Computed values

r2SCAN run on α-quartz O₂Si (No. 154), nearest-neighbor C_Si–S_O pair, charge 0, C1 symmetry, local vibrational mode: the highest of 3, in a phonon gap (remark: its lab check passed, but had no case like this) finished: harmonic wavenumber = 1001 cm-1, harmonic wavenumber (¹³C in place of ¹²C at the defect's C) = 986 cm-1
r2SCAN+rVV10 run on bare amorphous InGaZnO₄ surface, etch step *In + *OH + HBr(g) → *In-Br + H2O(g) (HBr turning OH into H2O, with its Br going to In; once the site has reacted with 1 HBr), surface area of 1.16 nm² per cell (remark: not checked against measurements; one patch of a glass that a learned potential made; other bonds change too; the reference surface relaxed to a lower form) finished: reaction energy (from the separated reactants to the separated products) = -0.31 eV, reaction energy (from the separated reactants to the adsorbed products, before desorption) = -1.62 eV, desorption energy of the gaseous product = 1.31 eV
HSE06 run on Si, Asᵢ defect, charge 0, spin 1/2, about Cs symmetry, nucleus: Si with 4 Si at 2.36 Å, 5.29 Å from the atom with the most spin, mean of 2 alike finished: net spin on the atom (in its Voronoi cell) = 0.009 electrons, net s spin on the atom (in its PAW sphere) = 0.002 electrons, net p spin on the atom (in its PAW sphere) = 0.003 electrons
rev-vdW-DF2 run on HCN on F-precovered Ru(0001) (7.9 F/nm²), in-plane cell area 1.02 nm² finished: net Bader charge on the adsorbate = -0.51 e, work function change on adsorption = -0.42 eV, highest harmonic wavenumber of the adsorbate = 3044 cm-1